Simulation summary

Crystal	System	Functional	Remark	Result
Si(111), with one H on each top Si atom	etch step (*Si)GeHCl2 + HF(g) + H2O(g) → *SiH + GeHCl2F(g) + H2O(g) (HF breaking the last Ge-Si back bond, with H2O as the proton's relay), 1.15 nm² cell	transition-state theory on HSE06-D3(BJ)//r²SCAN+rVV10 with a ωB97M-V cluster correction	r2SCAN+rVV10 missed its lab check on barriers	log10 of the rate constant of crossing the barrier in s⁻¹ (from the adsorbed state, 25 °C) -27.1; log10 of the rate constant of crossing the barrier in s⁻¹ (from the adsorbed state, 250 °C) -10.9; log10 of the rate constant of crossing the barrier in s⁻¹ (from the adsorbed state, 600 °C) -2.2
otherwise clean Si₀.₅Ge₀.₅(001)-(2×1) strained to the Si lattice constant (−2.0%)	reaction BCl2* → BCl* + Cl* (decomposition of an adsorbed fragment; the group's Cl moves to a surface Si atom that is two bonds from its site, and its B atom bonds to a surface Ge atom that is two bonds from its site) at the two atoms of one dimer (Si-BCl2 and Si-Cl), 2.36 nm² cell	transition-state theory on RPBE//r²SCAN+rVV10	r2SCAN+rVV10 missed its lab check on barriers; a state with two lone dangling bonds may have a lower, spin-polarized form; one random arrangement of the alloy	log10 of the rate constant of crossing the barrier in s⁻¹ (from the start of the path, 400 °C) 7.1; log10 of the rate constant of crossing the barrier in s⁻¹ (from the start of the path, 600 °C) 8.4; log10 of the rate constant of crossing the barrier in s⁻¹ (from the start of the path, 800 °C) 9.2; log10 of the rate constant of crossing the barrier in s⁻¹ (from the start of the path, 1000 °C) 9.8
OH-terminated α-cristobalite SiO₂(101), 4.9 single SiOH/nm²	reaction O-SiH3* + NH3 → O-SiH2(NH2)* + H2 (co-reactant's ligand exchange; following O-H* + SiH3(NiPr2) → O-SiH3* + HNiPr2; the grafted Si is bonded to one O of the surface), 1.63 nm² cell	transition-state theory on RPBE//r²SCAN+rVV10	r2SCAN+rVV10 missed its lab check on barriers; a higher saddle may lie on the way	log10 of the rate constant of crossing the barrier in s⁻¹ (from the adsorbed state, 300 °C) -1.8; log10 of the rate constant of crossing the barrier in s⁻¹ (from the adsorbed state, 400 °C) 0.0
biaxially strained (+1.5%) clean Si(001)-(2×1)	reaction P (second layer) + Si (top layer) → P (top layer) + Si (second layer) (direct exchange between the top two layers; the two bonded atoms swap places directly, with no adatom or vacancy to help), 2.44 nm² cell	transition-state theory on rev-vdW-DF2//r²SCAN+rVV10	not checked against measurements; a bare dimer is flat rather than buckled in some state; a higher saddle may lie on the way; its electronic state is in doubt; on this stretched face a flat dimer may be lower	log10 of the rate constant of crossing the barrier in s⁻¹ (400 °C) 3.2; log10 of the rate constant of crossing the barrier in s⁻¹ (600 °C) 5.5; log10 of the rate constant of crossing the barrier in s⁻¹ (800 °C) 6.9; log10 of the rate constant of crossing the barrier in s⁻¹ (1000 °C) 7.9